When Pb3I2Br4 in P-3m1, trigonal is calculated with HSE06, the theoretical least direct gap is 3.12 eV.
When TlPbF3 in R3c is calculated with rev-vdW-DF2, the volume is 20 Å³/atom.
We ran HSE06 on Rb3CrN3 in Cmcm, orthorhombic and found that its theoretical least direct gap is 0.56 eV.
When Rb4HgP2 in R-3m, rhombohedral is calculated with r²SCAN with spin-orbit coupling, the inversion energy by r2SCAN (negative if inverted) is 1.24 eV.
When CaPr2Cu4P4 in P-3m1 is calculated with r2SCAN, the density is 5.68 g/cm³, the energy above competing phases is 12 meV/atom and the states at Fermi level is 0.08 per eV per atom.
When MgSb2Se4 in Fd-3m, cubic is calculated with r²SCAN+rVV10, the density-of-states mass of the electrons is 0.98 mₑ, the electron mass in the lightest direction is 0.25 mₑ, the electron mass in the heaviest direction is 0.25 mₑ, the electrons' distance to the next band at their edge is 0.26 eV, the density-of-states mass of the holes is 2.98 mₑ and the hole mass in the lightest direction is 0.65 mₑ.
When CuTe2I in P21/c is calculated with r²SCAN+rVV10, the hole mass in the heaviest direction is 2.12 mₑ, the holes' distance to the next band at their edge is 0.25 eV, the electrons' least distance to the next band, among the states near their edge is 0.00 eV and the holes' least distance to the next band, among the states near their edge is 0.00 eV.
When rubidium hexafluorohafnate in Fm-3m, cubic is calculated with HSE06, the theoretical least direct gap is 9.35 eV.
When WRu2B5 in P-3m1, trigonal is calculated with r2SCAN, the net moment is 0.0 μB/atom.
When Ca3Lu2Hf3O12 in Ia-3d, cubic is calculated with r2SCAN, the volume is 14 Å³/atom.
When Na4LiMg2AlF12 in P21, monoclinic is calculated with r2SCAN, the electronic permittivity is 1.90, the lowest optical vibration is 74 cm⁻¹, the highest vibration at Γ, with the longitudinal shift is 676 cm⁻¹ and the polar coupling factor 1/ε∞ − 1/ε0 is 0.386.
We ran r²SCAN with independent particles and HSE06's gap, at long wavelengths on As8O4 in I-42m and found that its long-wave birefringence by independent particles is 0.031 and its long-wave refractive index by independent particles is 2.64.